[r2SCAN+rVV10] α-quartz SiO2(10-10) with 7.6 vicinal silanols per nm², reaction O-H* + SiMe3(NMe2) → O-SiMe3* + HNMe2 (first ligand exchange), 1.31 nm² cell (remark: this method missed its lab check on barriers; a barrierless path may exist; a higher saddle may lie on the way; a lower path may exist; the saddle covers only a later part of the step): activation barrier (from the start of the path) = 0.93 eV, transition-state energy (relative to the separated reactants) = -0.11 eV
[HSE06-D3(BJ)//r2SCAN+rVV10] bare Si(001)-(2×1) surface, biaxial strain +3.0%, reaction SiH4(g) → SiH3* + H* (dissociative adsorption) at the two atoms of one dimer (bare Si and bare Si), 2.51 nm² cell (remark: r2SCAN+rVV10 missed its lab check on barriers): activation barrier (from the adsorbed state) = 0.17 eV, transition-state energy (relative to the separated reactants) = -0.29 eV, reverse barrier = 2.08 eV
[rev-vdW-DF2//r2SCAN+rVV10] dimerized (100) face of Si0.5Ge0.5 (2×1 reconstruction, every dimer atom singly H-terminated), reaction AsH3 → AsH2* + H* (opening one of the surface's Si-Ge bonds), 1.22 nm² cell (remark: r2SCAN+rVV10 missed its lab check on barriers; one random arrangement of the alloy): activation barrier (from the adsorbed state) = 1.71 eV, transition-state energy (relative to the separated reactants) = 1.50 eV
[optB88-vdW//r2SCAN+rVV10] amorphous Si3N4 with 4.3 NH2 and 4.3 NH per nm², reaction NH2* + PhSH → SPh* + NH3 (PhSH = benzenethiol), 1.16 nm² cell (remark: r2SCAN+rVV10 missed its lab check on barriers; a lower path may exist; its edge-sharing tetrahedra may be unusually reactive; one patch of a glass that a learned potential made; the slab has a lower form): activation barrier (from the adsorbed state) = 0.95 eV, transition-state energy (relative to the separated reactants) = 0.04 eV